Calculated properties

Q: What does HSE06 ΔSCF on r²SCAN+rVV10 geometries give for a surface Al atom (bonded to 3 N and F; 1.8 Å below the adsorbate-free surface's top heavy atom) beside intact adsorbed pyridine on AlN(0001) with 0.75 F per top-layer Al atom (areal coverage of 1.00 per square nanometer) (remark: its lab check passed, but had no case like this; the slab has an unscreened polarization field; the slab's own field lowers the top's lines by roughly 0.55 eV against the substrate's; its calibration, in a metal, may not carry over; a bond of the surface opens)?
A: The core-level Al 2p3/2 binding energy (from the vacuum level of the adsorbate-free surface, calibrated to one measured line) is 80.86 eV.

Q: What does PBEsol ΔSCF on r²SCAN+rVV10 geometries give for a surface Al atom (bonded to 4 O; 2.4 Å below the adsorbate-free surface's top heavy atom) beside intact adsorbed AlCl3 on bare non-crystalline Al₂O₃ (areal coverage of 0.90 per square nanometer) (remark: its lab check passed, but had no case like this; one small patch, and a learned potential made the glass; partly dissociated, with a bond stretched by over 18%; its calibration, in a metal, may not carry over; a bond of the surface opens)?
A: The core-level Al 2p3/2 binding energy (from the vacuum level of the adsorbate-free surface, calibrated to one measured line) is 80.33 eV.

Task: estimate the PBEsol ΔSCF on r²SCAN+rVV10 geometries result for a surface Al atom (bonded to 9 Al, and to Ru of the adsorbate; 0.1 Å above the adsorbate-free surface's top heavy atom) beside the adsorbed product of the step RuCp2 → Ru(C5H5)* + C5H5* on bare Al(111) (coverage 0.91 per nm²) (remark: its lab check passed, but had no case like this; the product may have lower forms).
Answer: core-level Al 2p3/2 binding energy (from the Fermi level, calibrated to one measured line) 72.79 eV and core-level Al 2p3/2 binding-energy shift (relative to the substrate's own line) 0.15 eV